Computed values

At the rev-vdW-DF2 level, an F interstitial at the coincidence-lattice interface between NiAl(110) and bilayer graphene (one solute atom per 1.04 nm², matched at 9:20 surface cells, rotated by 30°, graphene strained by 0.8% and -1.2%) (remark: the same calculation in r2SCAN missed its lab check; an idealized interface, with no sites tried inside the graphene) shows a change in ideal work of separation per segregant atom, Rice-Wang thermodynamic model, segregant on the NiAl fracture surface (negative if embrittling) of -0.31 eV.
At the PBEsol on r2SCAN geometries level, Ir dissolved in niobium nitride (Nb₄N₃) (space group I4/mmm, tetragonal) (rich limits set by the pure elements or spontaneous vacancies, ignoring other compounds) (remark: not checked against measurements) shows an activation energy for interstitial diffusion at equilibrium under Nb-rich conditions, referenced to the most stable site of 4.89 eV and an activation energy for interstitial diffusion at equilibrium under N-rich conditions, referenced to the most stable site of 6.93 eV.
According to RPBE on r2SCAN geometries, Y migration by the vacancy mechanism in IrAl (space group Pm-3m) (on Al's site, paired with a vacancy of Al) (remark: not checked against measurements) has an impurity–vacancy binding energy (positive if attractive) of 0.03 eV.
At the DD-RSH-CAM level, Ta substituting for Sb (TaSb) in orthorhombic antimony trisulfide (on the 4c site with 5 S neighbours at a mean 2.70 Å) (remark: a lower state may be missing) shows a zero-phonon line for hole capture in charge state +1 of 1.31 eV, an E_rel (h⁺ capture at q = +1) of 0.34 eV, an average phonon energy for hole capture in charge state +1 of 25 meV, a lower bound to the Huang-Rhys S factor for hole capture at a centre in charge state +1 of 13.4, a classical barrier height Eb for nonradiative h⁺ capture at q = +1 of 0.70 eV and a luminescence band maximum for radiative capture of a hole by the defect with charge +1 of 0.97 eV.